{"formula": "TiSi2", "sg": "Fddd, no. 70", "case": "substrate-free layer, 1.7 nm thick, parallel to the (001) plane, short axis a, long axis c, 8 layers of atoms, ordered O adsorption on the top surface only, areal density 5.1 at./nm², temperature 300 K, transport direction [100]", "xc": "r²SCAN", "remark": "not checked against measurements", "ballistic conductance per width [G₀/nm]": 10.9, "ballistic conductance per cross-sectional area [×10¹⁵ S/m²]": 0.496, "ratio to the bulk's ballistic conductance per area": 0.741, "ratio to the bulk's conductivity (at the same constant relaxation time)": 0.511, "ratio to the clean film's ballistic conductance (along the same crystal direction)": 0.953}
{"formula": "Ir", "sg": "Fm-3m, no. 225", "case": "substrate-free layer, 1.78 nm thick, parallel to the (111) plane, slab of 8 atomic layers, ordered N adlayer (7.8 atoms/nm²) on the top surface, 300 K, transport along [1-21]", "xc": "r²SCAN", "remark": "not checked against measurements; the adsorbed layer is unstable against desorbing as molecules", "ballistic conductance per width [G₀/nm]": 33.7, "ballistic conductance per cross-sectional area [×10¹⁵ S/m²]": 1.47, "ratio to the bulk's ballistic conductance per area": 0.738, "ratio to the bulk's conductivity (at the same constant relaxation time)": 0.550, "ratio to the clean film's ballistic conductance (along the same crystal direction)": 0.873}
{"formula": "NiAl", "sg": "Pm-3m, no. 221", "case": "substrate-free layer, 1.29 nm thick, parallel to the (100) plane, 9 atomic layers, Al-terminated on both sides, ordered F adlayer of 6.1 atoms/nm² on the top surface, T = 300 K, transport along [010]", "xc": "PBEsol on rescaled r2SCAN geometries", "remark": "not checked against measurements", "ballistic conductance per width [G₀/nm]": 15.6, "ballistic conductance per cross-sectional area [×10¹⁵ S/m²]": 0.941, "ratio to the bulk's ballistic conductance per area": 0.946, "ratio to the bulk's conductivity (at the same constant relaxation time)": 0.853, "ratio to the clean film's ballistic conductance (along the same crystal direction)": 0.983}
{"formula": "Al3Sc", "sg": "Pm-3m, no. 221", "case": "substrate-free layer, 1.42 nm thick, parallel to the (111) plane, 6-atomic-layer film with current flowing along [10-1] at 300 K", "xc": "PBEsol on rescaled r2SCAN geometries", "remark": "not checked against measurements", "ballistic conductance per width [G₀/nm]": 6.82, "ballistic conductance per cross-sectional area [×10¹⁵ S/m²]": 0.375, "ratio to the bulk's ballistic conductance per area": 0.650, "ratio to the bulk's conductivity (at the same constant relaxation time)": 0.385}
{"formula": "RhAl", "sg": "Pm-3m, no. 221", "case": "substrate-free layer, 1.05 nm thick, parallel to the (110) plane, slab of 5 atomic layers, ordered F adlayer (8 atoms/nm²) on the top surface, 300 K, transport along [1-10]", "xc": "RPBE on rescaled r2SCAN geometries", "remark": "not checked against measurements", "ballistic conductance per width [G₀/nm]": 5.05, "ballistic conductance per cross-sectional area [×10¹⁵ S/m²]": 0.367, "ratio to the bulk's ballistic conductance per area": 0.874, "ratio to the bulk's conductivity (at the same constant relaxation time)": 0.570, "ratio to the clean film's ballistic conductance (along the same crystal direction)": 0.958}
{"formula": "RuAl", "sg": "Pm-3m, no. 221", "case": "substrate-free layer, 3.01 nm thick, parallel to the (111) plane, conduction along [1-21] at 300 K, 35 layers of atoms, each face ending in aluminum", "xc": "RPBE on rescaled r2SCAN geometries", "remark": "not checked against measurements", "ballistic conductance per width [G₀/nm]": 33.6, "ballistic conductance per cross-sectional area [×10¹⁵ S/m²]": 0.854, "ratio to the bulk's ballistic conductance per area": 0.641, "ratio to the bulk's conductivity (at the same constant relaxation time)": 0.418}
{"formula": "CoSi2", "sg": "Fm-3m, no. 225", "case": "substrate-free layer, 1.84 nm thick, parallel to the (111) plane, atomic layers: 18, termination: Si on Co (both surfaces), as-cut outer layer spacing: 0.77 Å, adsorbate: O (ordered, top surface), coverage: 8.2 atoms/nm², temperature: 300 K, current direction: [1-21]", "xc": "RPBE on rescaled r2SCAN geometries", "remark": "not checked against measurements", "ballistic conductance per width (Fermi level shifted by -0.2 eV) [G₀/nm]": 18.4, "ballistic conductance per width (Fermi level shifted by -0.1 eV) [G₀/nm]": 17.5, "ballistic conductance per width (Fermi level shifted by +0.1 eV) [G₀/nm]": 16.8, "ballistic conductance per width (Fermi level shifted by +0.2 eV) [G₀/nm]": 15.5}
{"formula": "Co", "sg": "P63/mmc", "case": "free-standing 0.74 nm thick (11-20) film, 6 atomic layers, 300 K, current along [1-100]", "xc": "r2SCAN on rescaled PBEsol geometries", "remark": "not checked against measurements", "ballistic conductance per width (Fermi level shifted by -0.2 eV) [G₀/nm]": 8.01, "ballistic conductance per width (Fermi level shifted by -0.1 eV) [G₀/nm]": 8.53, "ballistic conductance per width (Fermi level shifted by +0.1 eV) [G₀/nm]": 9.10, "ballistic conductance per width (Fermi level shifted by +0.2 eV) [G₀/nm]": 9.34}
{"formula": "Rh", "sg": "Fm-3m, no. 225", "case": "substrate-free layer, 2.29 nm thick, parallel to the (110) plane, 17-atomic-layer film with current flowing along [001] at 300 K", "xc": "PBEsol on rescaled r2SCAN geometries", "remark": "not checked against measurements; functionals differ widely on its moments", "ballistic conductance per width (Fermi level shifted by -0.2 eV) [G₀/nm]": 39.9, "ballistic conductance per width (Fermi level shifted by -0.1 eV) [G₀/nm]": 42.1, "ballistic conductance per width (Fermi level shifted by +0.1 eV) [G₀/nm]": 48.9, "ballistic conductance per width (Fermi level shifted by +0.2 eV) [G₀/nm]": 51.4}